bare Pt(111), ordered monolayer of the carboxylic acid C7HF5O2 (R-COOH → RCOO* + ½ H2, R = pentafluorophenyl), 4.28 molecules per nm², 2 per cell
functional: rev-vdW-DF2
average number of bonds to the surface: 2 per molecule
mean d(O_mol–Pt_surf): 2.12 Å

H2O* → OH* + H* step on an Rh(111) slab with 2.5 Me-amd per nm² already adsorbed, 1.57 nm² cell, Me-amd: N,N'-dimethylacetamidinate
functional: harmonic transition-state theory on rev-vdW-DF2
remark: this method missed its lab check on clean surfaces' barriers; any barrier to entering the layer is left out
log10 of the reactive sticking coefficient at 300 °C, neglecting site blocking by the layer: -4.4